At the r2SCAN meta-GGA level, CoNiPt2 [Pmmm] shows a log moment slope with log volume of 0.44 and a hydrostatic bulk modulus of 213 GPa.

At the r2SCAN meta-GGA level, Fe2CoInN [P4/mmm] shows a log moment slope with log volume of 0.94 and a hydrostatic bulk modulus of 180 GPa.

According to r2SCAN meta-GGA, CaTiAs [P4/nmm] has a log moment slope with log volume of 1.88 and a hydrostatic bulk modulus of 66.9 GPa.

At the r2SCAN meta-GGA level, MnPd3Pt4 [C2/m] shows a log moment slope with log volume of 0.34 and a hydrostatic bulk modulus of 215 GPa.

According to r2SCAN+rVV10, Y4Bi2Sb [I-42d] has a log moment slope with log volume of 1.04 and a hydrostatic bulk modulus of 65.1 GPa.

At the r2SCAN meta-GGA level, HoNi4Au [F-43m] (remark: 4f moments left out) shows a log moment slope with log volume of 2.03 and a hydrostatic bulk modulus of 163 GPa.

At the r2SCAN+U level, FeIn2TeO8 [Cmmm] shows a log moment slope with log volume of 0.80 and a hydrostatic bulk modulus of 161 GPa.

At the r2SCAN meta-GGA level, LuCoC [P42/mmc] shows a log moment slope with log volume of 1.28 and a hydrostatic bulk modulus of 141 GPa.

At the r2SCAN meta-GGA level, Pd2AsO4 [P-1] shows a log moment slope with log volume of 1.58 and a hydrostatic bulk modulus of 49.0 GPa.

According to r2SCAN meta-GGA, Mn2Ni9Pd [P4/mmm] has a log moment slope with log volume of 0.47 and a hydrostatic bulk modulus of 194 GPa.

At the r2SCAN meta-GGA level, La11Cu4Si6 [C2/m] shows a log moment slope with log volume of 1.72 and a hydrostatic bulk modulus of 56.9 GPa.

At the r2SCAN+rVV10 level, Eu2PBr [R-3m] shows a log moment slope with log volume of 0.01 and a hydrostatic bulk modulus of 37.2 GPa.

At the r2SCAN meta-GGA level, Ba2SrPd9 [R-3m] shows a log moment slope with log volume of 8.24 and a hydrostatic bulk modulus of 95.2 GPa.

According to r2SCAN meta-GGA, Gd2Mg3Ni2 [Cmmm] has a log moment slope with log volume of 0.02 and a hydrostatic bulk modulus of 53.0 GPa.

According to r2SCAN meta-GGA, ZrFe5Si3 [P4/mmm] has a log moment slope with log volume of 0.78 and a hydrostatic bulk modulus of 166 GPa.

According to r2SCAN meta-GGA, CaMn4Al8 [I4/mmm] has a log moment slope with log volume of 1.19 and a hydrostatic bulk modulus of 81.1 GPa.

According to r2SCAN meta-GGA, Mn3Co2RuAs3 [Amm2] has a log moment slope with log volume of 1.19 and a hydrostatic bulk modulus of 129 GPa.

According to r2SCAN meta-GGA, TaFe2B2 [I4/mmm] has a log moment slope with log volume of 1.84 and a hydrostatic bulk modulus of 245 GPa.

According to r2SCAN meta-GGA, Fe5B2 [Cmmm] has a log moment slope with log volume of 0.69 and a hydrostatic bulk modulus of 206 GPa.

At the r2SCAN meta-GGA level, MnPt2Cu [P4/mmm] shows a log moment slope with log volume of 0.41 and a hydrostatic bulk modulus of 195 GPa.

According to r2SCAN meta-GGA, Nb3Mn8Ga [P3m1] has a log moment slope with log volume of 1.97 and a hydrostatic bulk modulus of 88.5 GPa.

According to r2SCAN meta-GGA, V4MoSb4 [I4/m] has a log moment slope with log volume of 3.26 and a hydrostatic bulk modulus of 59.7 GPa.

According to r2SCAN meta-GGA, V2Ga2Al7 [C2/m] has a log moment slope with log volume of 12.7 and a hydrostatic bulk modulus of 103 GPa.

According to r2SCAN meta-GGA, Sc8Sn [I4/mmm] has a log moment slope with log volume of 1.01 and a hydrostatic bulk modulus of 61.3 GPa.